Computed values

- a 5-atom Co cluster on α-cristobalite SiO2(101) with 4.9 Cl per nm², lowest heaped or upright form: r2SCAN+rVV10 (remark: the heaped form may be barely stable, or a saddle) shortest Co-Co bond length in the cluster 2.25 Å, min. distance to a surface chlorine atom 2.32 Å, cluster charge by Bader (QTAIM) partitioning 0.11 e, Hirshfeld net spin population N↑ − N↓ of the cluster 10.8 Bohr magnetons, energy to detach the cluster from the support with its shape held frozen (positive if bound) 0.99 eV